First-principles data

crystal & functional & remark & log10 of the forward rate constant in s⁻¹ (200 °C) & log10 of the forward rate constant in s⁻¹ (300 °C) & log10 of the forward rate constant in s⁻¹ (400 °C) \\
\hline
dissociation step *SiH3SiH2SiH2 → *SiH3SiH2 + *SiH2 on the (100) facet of CoSi terminated by both Co and Si & harmonic transition-state theory on rev-vdW-DF2 & this method missed its lab check on barriers; an adsorbate has partly split; only an estimate, as no saddle converged & 6.9 & 8.0 & 8.8 \\